Calculated properties

Calculations on a Si dangling bond (backed by two O and one Si) with added O near the interface of SiO2 on Si(001) (model 2) (in the amorphous SiO2, 0.9 Å away from interface 1) with HISS (remark: one site in one model; the defect moves or rebonds away from this site; the site was built around H, so may be tight; a lower structure may be missing; the passivant also bonds to other atoms; not checked against measurements) yield a binding energy E_b referenced to an isolated O atom, positive for a bound state, with the defect charge unchanged at +1 of 5.58 eV, an E_b vs. free O atom (E_F = E_V of Si, positive if bound) of 5.58 eV, a binding energy relative to an isolated O atom with the Fermi level at Si midgap (positive = bound) of 5.58 eV and a dissociation energy to release a free O atom with the Fermi level at the CBM of Si (positive if bound) of 6.30 eV.

Calculations on the band of the Ru-C stretch of CH bonded to two C and Ru (2 modes per cell) at the reacting site before the step O-Ru(EtCp)* + N2H4 → O-Ru(NHNH2)* + EtCpH (earlier: Ru(EtCp)(dmpd) binds at O-H and loses dmpd as Hdmpd; dmpd = 2,4-dimethylpentadienyl) on hydroxylated α-cristobalite SiO2(101) (single silanols, 4.9 OH/nm²) (simulation cell of 1.6 nm²) with GGA-PBEsol (remark: another conformer than in r2SCAN+rVV10) yield a mean bond distance of the stretching bonds of 2.091 Å.

Calculations on the gas-phase oxidative addition TaHCp2 + NH3 → TaH2(NH2)Cp2 with ωB97X-D3(BJ) yield a Ta Hirshfeld charge (product) of 0.39 e.

Calculations on the hydrogen interstitial neighboring a nitrogen dopant on an oxygen site (H_i–N_O) in β-Ga2O3 (3-fold Ga-coordinated O site, mean distance 1.87 Å, total magnetic moment 1 μB for q = +1 and 0 μB for q = 0, metastable configuration for q = 0) with r²SCAN (remark: one charge is never the lowest (negative U); the host also self-traps holes; such values missed their lab check) yield a spectral width of the emission at T = 0 K (h⁺ capture, initial q = 0) of 0.53 eV.

With r²SCAN, we obtain for crystalline AlAs (F-43m) containing 6.25 C_As impurities per hundred As sites (1.4×10²¹ cm⁻³) (periodically doped with neutral impurities, r2SCAN cell parameters from before doping) (remark: not checked against measurements) a difference in Fermi level depth in the valence band (with SOC minus without, undoped host, rigid bands, equal hole count) of 0.087 eV.

Calculations on a surface Hf atom (bonded to 5 O, and to Cl of the adsorbate; 0.9 Å below the adsorbate-free surface's top heavy atom; Hf-O 1.93 to 2.18 Å, Hf-adsorbate Cl 2.79 Å) beside reacted Si2Cl6 (split into Cl4Si2 (on O) and 2 × Cl (on Hf)) on clean (001)-oriented monoclinic HfO2 surface (adsorbate coverage of 0.95 per nm²) with r²SCAN ΔSCF on r²SCAN+rVV10 geometries (remark: its lab check passed, but had no case like this; the surface is metastable, as it has a lower form; other products may be lower; less sure for a transition metal in a compound) yield a Hf 4f7/2 chemical shift referenced to the substrate's own Hf 4f7/2 line of 0.18 eV, an initial-state part of BE(Hf 4f7/2) − BE(substrate Hf 4f7/2) of 0.10 eV and a final-state term of ΔE_B(Hf 4f7/2) relative to the substrate peak of 0.08 eV.

Calculations on the aqueous equilibrium [Pt(OH)4(H2O)2] + C3H4N2 ⇌ [Pt(C3H4N2)(OH)4(H2O)] + H2O (ligand, in any protonation state: pyrazole) with ωB97M-V/SMD//B3LYP-D4 with 12 explicit outer waters (remark: not checked against measurements, and ωB97M-V/SMD's mean absolute error on binding constants is 2.5 log units) yield a base-10 logarithm of the equilibrium constant at 25 °C of 8.4 and a standard Gibbs free energy of reaction at 25 °C of -47.8 kJ/mol.

With RPBE//rev-vdW-DF2, we obtain for SiH4* dissociation into SiH3* and H* on the Si-terminated (112) surface of tetragonal MoSi2 with 6.5 preadsorbed I atoms per nm² (A = 1.24 nm²) (remark: the layer has a lower arrangement that the search missed; the surface itself rearranges; it binds differently on the clean surface) an E_TS(covered) − E_TS(clean), both relative to the gas phase of 1.27 eV.

Calculations on the aqueous species Sr(HSO4)(H2O)7⁺ (square antiprismatic, singlet, ligand bound by 1 sulfuryl O, protonated at sulfuryl O; ligand, in any protonation state: sulfate) with B3LYP-D4/C-PCM with no outer waters yield a Sr–O bond length to the sulfuryl donor of 2.602 Å, a shortest Sr–OH2 bond length of 2.600 Å and a maximum Sr–O distance to coordinated water of 2.719 Å.

With harmonic transition-state theory on r²SCAN+rVV10//rev-vdW-DF2, we obtain for the reaction Al(CH3CH(CH2)CH3)3* → Al(CH3CH(CH2)CH3)2* + CH3CH(CH2)CH3* on Al/Sc-terminated Al3Sc(111) precovered with 2.0 acac per nm² (2.03 nm² cell, acac: acetylacetonate) (remark: the same calculation in rev-vdW-DF2 missed its lab check on clean surfaces' barriers; the layer rearranges into a higher form than its reference, and a lower one may exist; may be too fast, as any rise to the separated fragments isn't counted) a log10 of the forward rate coefficient in s⁻¹ at 200 °C of 8.9, a log10 of the forward rate coefficient in s⁻¹ at 300 °C of 9.6, a log10 of the forward rate coefficient in s⁻¹ at 400 °C of 10.2 and a decadic logarithm of the reactive sticking coefficient at 300 °C in the absence of blocking by the layer of -2.4.

With detailed balance with unit sticking on RPBE//rev-vdW-DF2, we obtain for AlCpCl2 adsorbed on Al/Ru-terminated RuAl(110) (remark: the same calculation in rev-vdW-DF2 missed its lab check on binding energies; an adsorbate's ring lies on the surface, and has nearly left its metal) a log10 k_des(200 °C) in s⁻¹ of 3.1, a log10 k_des(300 °C) in s⁻¹ of 5.8 and a log10 k_des(400 °C) in s⁻¹ of 7.7.

With CCSD(T)//ωB97X-D3(BJ), we obtain for the gas-phase ion-pair formation e⁻ + Si(OMe)2(OiPr) → Si(OMe)2⁺ + OiPr⁻ + e⁻ (remark: not checked against measurements) a thermochemical threshold E_th(0 K) of 9.70 eV.

With r²SCAN+rVV10, we obtain for O-deficient antipolar orthorhombic (Pbca) Hf0.5Zr0.5O2 with 3.12% of the O sites vacant, uncompensated (Hf16Zr16O62 SQS supercell, one configuration, matched to the polar phase's (111) plane at +2% biaxial strain, own lowest-energy orientation) (remark: not checked against measurements) a shortest lattice parameter of the pseudocubic cell of 5.071 Å, an intermediate axis length of the pseudocubic unit cell of 5.084 Å and a longest pseudocubic lattice parameter of 5.284 Å.

With rev-vdW-DF2//r²SCAN+rVV10, we obtain for the etch step (*Si)SiI3 + I(g) → *Si• + SiI4(g) (I• breaking the last Si-Si back bond; once the site has reacted with 2 HI) on Si(111), with one H on each top Si atom (1.15 nm² cell) (remark: not checked against measurements; its electronic state is in doubt; other bonds change too; without the halogen atom's spin-orbit coupling) a reaction energy from the separated reactants to the separated products of -1.44 eV.

With r²SCAN, we obtain for Nb_i in amorphous Ta50N32O18 (largest-void insertion with ionic relaxation, mean of the per-site values) (remark: this method missed its lab check; a learned potential made the glass; the glass settled further at some sites; single hops understate the barrier to diffusion) an energy barrier of the most facile single hop of 0.93 eV and a solution energy at the transition state of the lowest-barrier hop (bulk Nb reference) of 1.36 eV.

Calculations on a cobalt dopant on a zinc site (CoZn) in Zn4SeS3 in No. 215 (chemically ordered alloy) with HSE (remark: less sure for a partly filled d or f shell; the host's gap may be too narrow; this method missed its lab check) yield an acceptor level (0/−) above E_v of 2.82 eV and an acceptor level (0/−) below E_c of 0.22 eV.

With HSE06 on r²SCAN geometries, we obtain for an In atom (bonded to 5 O and 1 H; to 6 O without the defect; 2.40 Å from the defect) at an O vacancy holding two H (charge 0; as two H on metals; the missing O was bonded to 4 In; nearest metals In at 1.7 Å, In at 2.4 Å, In at 2.4 Å, In at 2.8 Å and Zn at 3.7 Å) in amorphous ternary oxide containing indium and zinc in a mole ratio of 2 to 1 (remark: such values missed their lab check, which had only other elements; a learned potential made the glass; includes a lasting rearrangement of the glass) a nuclear quadrupole interaction constant C_Q(¹¹⁵In) of -92 MHz.

With HSE06 on r²SCAN geometries, we obtain for interstitial He at the C core of the basal 30° Shockley partial in SiC in P63mc (4H polytype, Burgers vector 1/3⟨1-100⟩, line along ⟨11-20⟩, glide plane (0001), core structure: glide set, with its core atoms paired along the line, one defect per 12.3 Å of line) (remark: the same calculation in r2SCAN missed its lab check in Si) a binding energy to the dislocation in charge state 0 (positive = attractive) of 1.26 eV.

With r²SCAN+rVV10//rev-vdW-DF2, we obtain for solid W(C9H14Si)2 (C9H14Si has SMILES C[Si](C)(C)c1ccccc1) (molecular crystal, space group P212121, 4 formula units per primitive cell, hypothetical structure by analogy with the chromium compound) (remark: the same calculation in rev-vdW-DF2 missed its lab check on differences between like compounds) a sublimation energy excluding zero-point and thermal contributions of 132.1 kJ/mol and a heat of sublimation at 298 K (approximated as static energy − 2RT) of 127.1 kJ/mol.

With a mean-field microkinetic model on rev-vdW-DF2 (worse than guessing on published processes), we obtain for thermal ALD of NiAl on Al-terminated NiAl(100) from Ni(dmap)2, then AlI3, then H2 (doses: 10 Pa for 2 s then 100 Pa for 10 s then 100 Pa for 10 s, with 5 s purges, dmap: 1-dimethylamino-2-propoxide) (remark: this model missed its lab check; growth from the precursor alone may be false; the precursor already loosens a ligand as it lands; the model has no sink for the precursor's carbon, so any that stays limits growth; saturation is unsure, as dense layers rebuild the surface; by-products leave only because the model's crowding weakens their binding; unlimited, CVD-like growth from an endless supply of gas, off the film's composition, with solid C favoured; not yet steady) a net Al loading per cycle at T = 100 °C of 0.00 atoms/nm² and a net Ni loading per cycle at T = 100 °C of 52 atoms/nm².

With r²SCAN-D4//ωB97X-D3(BJ), we obtain for the vapor-phase conversion of RhCl(CO) into RhH(PH2)Cl(CO) via PH3 oxidative addition (remark: the same calculation in ωB97M-V missed its lab check on activation energies) an enthalpy barrier at 298 K with respect to the free reactants on the triplet potential energy surface of -51.8 kJ/mol.

With GGA-PBEsol, we obtain for diffusion of the pair of substitutional O and a vacancy on N sites along the Σ17 (410)[001] symmetric tilt grain boundary in rock-salt TiN (remark: not checked against measurements) an energy of the defect at the boundary minus that of the same defect in bulk TiN of -0.33 eV.

With r²SCAN, we obtain for a Zn atom (bonded to 4 O; 3.36 Å from the defect) at an O vacancy with one H 2.0 Å away (charge -1; as H on metal; the missing O was bonded to 1 In, 1 Ga and 1 Zn; the metals nearest to the vacant site are Zn at 1.6 Å, Ga at 1.7 Å, In at 2.3 Å, Zn at 3.4 Å and In at 3.4 Å) in amorphous In-Ga-Zn oxide (In:Ga:Zn = 5:1:6) (remark: such values missed their lab check; a learned potential made the glass; it may ionize in a larger cell; metals trap two of the electrons, and in HSE06 such forms are almost never as stable as charge +1) a ⁶⁷Zn C_Q of 41.0 MHz and a quadrupolar asymmetry parameter η_Q of 0.63.

With r²SCAN ΔSCF, we obtain for an arsenic vacancy neighboring a tin dopant on a gallium site (VAs–SnGa) in zinc-blende GaAs in No. 216 (charge +2, atom: As with 3 Ga at 2.44 to 2.48 Å and 1 Sn at 2.70 Å, 2.7 Å from the defect) (remark: such values missed their lab check; one k-point can split like atoms by about 0.3 eV) an As 3d core-level shift (CLS) referenced to the ideal bulk crystal of 0.36 eV, an initial-state contribution to the As 3d core-level shift relative to the perfect crystal of 0.44 eV and a core-hole screening component of the arsenic 3d XPS chemical shift vs. the defect-free crystal of -0.08 eV.

Calculations on Fe_Ga at the 180° domain wall parallel to (21-30) in hexagonal wurtzite GaN (IDB* with kinks 2.5 u.c. apart, migration step = shift of the existing kinks, q = 0, A_wall = 87 Å² per defect) with r²SCAN+rVV10 (remark: not checked against measurements) yield an E_bind (defect–wall, positive when attractive) of 0.082 eV and an abs(E_domain 1 − E_domain 2) of the defect of 0.000 eV.

Calculations on the reaction AlH3(N(CH3)3)* → AlH3* + N(CH3)3* on Ru(0001) precovered with 5.9 Cl per nm² (1.02 nm² cell) with r²SCAN+rVV10//rev-vdW-DF2 (remark: the same calculation in rev-vdW-DF2 missed its lab check on clean surfaces' barriers; the barrier may be too high, as the path starts above the reactants' lowest state) yield an E_a from the adsorbed reactant of 1.89 eV, an apparent activation barrier, referenced to the gas-phase reactant of -2.08 eV and an E_TS(covered) − E_TS(clean), both relative to the gas phase of 1.09 eV.

Calculations on gaseous PtF2(CO)2 with ωB97X-D3(BJ) yield a dipole moment μ of 6.10 D.

Calculations on the cleavage of the Si–N bond of the silicon nitride cluster model Si(OH)3-NH2 by HF in aqueous solution (etchant 1 mol dm⁻³, 1 additional explicit solvent water, associative mechanism) with PBE0-D3(BJ)/SMD//B3LYP-D4 (remark: this method missed its lab check; the change with temperature is unreliable; another of the molecules may react from a side branch more easily; ωB97M-V's Si-N barriers are far below those from measured etch rates) yield a log10 of the Eyring rate constant per bond (s⁻¹) at 80 °C and 1 M etchant of 7.4.

With LC-ωPBE-D3(BJ)/SMD//B3LYP-D4, we obtain for the aqueous cleavage of the Si-Sn bond of SiH2(OH)-SnH3 (a cluster model of SiGeSn) by HF2⁻ (3 further explicit waters, etchant at 1 mol/L, associative path) (remark: this method missed its lab check) a free energy of the pre-reaction complex with respect to the isolated reactants at 25 °C of 21.2 kJ/mol, a free energy of intermediate 1 (adduct) at 25 °C with respect to the separated reactants of 32.0 kJ/mol, a G(INT2) − G(separated reactants) at 25 °C (bond broken, new group on the center) of 19.5 kJ/mol, a Gibbs free energy change from the separate reactants to transition state 3 (forming the Si–F bond and transferring H) at 25 °C of 39.6 kJ/mol, a relative Gibbs energy of IM3 at 25 °C (bond broken, new group bound to the center, separated reactants = 0) of 18.8 kJ/mol and a free energy of intermediate INT4 relative to the separated reactants, cleaved bond and new group on the reacting centre, 25 °C of 8.7 kJ/mol.

With r²SCAN, we obtain for an O atom (bonded to 3 Ga; to 2 Ga without the defect; 3.09 Å from the defect) at an O vacancy with one H 2.0 Å away (charge -1; as H on metal; the missing O was bonded to 3 Ga; the metals nearest to the vacant site are Ga at 1.2 Å, Ga at 1.5 Å, Ga at 2.9 Å, Ga at 3.3 Å and Ga at 3.5 Å) in amorphous ternary oxide containing gallium and zinc in a mole ratio of 5 to 1 (remark: not checked against measurements; a learned potential made the glass; metals trap two of the electrons; includes a lasting rearrangement of the glass; without the cell's charged background, about 0.2 eV higher per unit of positive charge; with the core hole its sign may differ) an initial-state O 1s core-level binding energy shift relative to the O average in the defect-free film of -0.53 eV and a change in the atom's initial-state O 1s binding energy on introducing the defect of -0.12 eV.

Calculations on one Kr atom in La2Si2O7 (amorphous) (at the minimum-energy site of one simulation cell, centre 2.61 Å from the closest atom of the guest-free glass, closest contact Kr···O = 2.85 Å) with PBE0-D3(BJ) on r²SCAN+rVV10 geometries (remark: not checked against measurements; a learned potential made the glass) yield a binding energy of the dissolved species in the host (free gas as zero, negative if bound) of 0.37 eV.

Calculations on an O atom (bonded to 2 In and 2 Zn; 3.29 Å from the defect) at an O vacancy holding one H (charge +1; as H on metal; the missing O was bonded to 4 Zn; nearest metals Zn at 1.8 Å, Zn at 1.8 Å, Zn at 2.0 Å, Zn at 2.4 Å and Zn at 3.1 Å) in amorphous ternary oxide containing indium and zinc in a mole ratio of 1 to 2 with r²SCAN (remark: not checked against measurements; a learned potential made the glass; without the cell's charged background, about 0.2 eV higher per unit of positive charge; with the core hole its sign may differ) yield an initial-state O 1s core-level binding energy shift relative to the O average in the defect-free film of -0.04 eV and a change in the atom's initial-state O 1s binding energy on introducing the defect of 0.00 eV.